{"formula": "rhombohedral SrPtBr₆", "sg": "R-3, No. 148", "case": "lattice parameters set to SrNiBr₆ values", "xc": "MS0", "theoretical band gap E_g [eV]": 1.85}
{"formula": "cubic RuH₃", "sg": "Pm-3m, No. 221", "case": "lattice parameters set to FeH₃ values", "xc": "r²SCAN", "D(E) averaged from about 0.2 eV below to about 0.2 eV above E_F [states/eV per atom]": 0.233, "mean carrier speed at the Fermi energy [10⁵ m/s]": 8.006, "elastic modulus C11 [GPa]": 1111, "elastic modulus C44 [GPa]": 108.3}
{"formula": "cubic HfPdAgAl", "sg": "F-43m, No. 216", "xc": "MS-PBEl", "theoretical band gap E_g [eV]": 0.00}
{"formula": "MoCr4Zn", "sg": "F-43m", "xc": "PET-OMat-S (machine-learned potential)", "enthalpy of formation [eV per atom]": 0.12}
{"formula": "trigonal MgTiF₆ (magnesium fluorotitanate)", "sg": "P-31c, No. 163", "xc": "r²SCAN", "strong-absorption edge at α = 10 × 10⁴ cm⁻¹ [eV]": 5.375, "reflectance at 589 nm [%]": 5.521, "refractive index n (λ = 589 nm)": 1.614, "k (589 nm)": 0.000, "refractive index n (λ = 193 nm)": 1.362, "k (193 nm)": 1.014}
{"formula": "tetragonal TiPt₈", "sg": "I4/mmm, No. 139", "case": "ε_[110] = -1%, uniaxial", "xc": "r²SCAN", "D(E) averaged from about 0.2 eV below to about 0.2 eV above E_F [states/eV per atom]": 0.890, "E_strain [meV/atom]": 0.867, "longitudinal stress in uniaxial tension (+) or compression (−) [GPa]": -1.832}
{"formula": "orthorhombic BaInCuTe₂Se", "sg": "Cmc2₁, No. 36", "xc": "PET-OMat-S (machine-learned potential)", "atomic volume [A^3/atom]": 29.7}
{"formula": "monoclinic ordered Cs₁.₅K₀.₅AgAs", "sg": "Pm, No. 6", "case": "lattice parameters set to Cs₃KAg₂P₂ values", "xc": "TPSS", "hole conductivity effective mass (directional harmonic mean) [m_e]": 1.784}
{"formula": "Sr3Nb2O8", "sg": "R-3m", "xc": "r²SCAN", "length of lattice vector a [angstrom]": 5.929, "lattice parameter c [angstrom]": 20.14, "density ρ [g/cm3]": 4.686, "nearest-neighbor distance averaged over all atoms [angstrom]": 1.988}
{"formula": "PuF3", "sg": "P63/mmc", "case": "+1.6% uniaxial strain along [11-20]", "xc": "r²SCAN", "max. atomic spin moment m_s [μB]": 4.992}
{"formula": "tetragonal RhPdAs", "sg": "P4/nmm, No. 129", "xc": "GGA-PBEsol", "atomic volume [A^3/atom]": 15.2}
{"formula": "rhombohedral AlCuF₆", "sg": "R-3, No. 148", "xc": "GGA-PBEsol", "enthalpy of formation [eV per atom]": -2.40}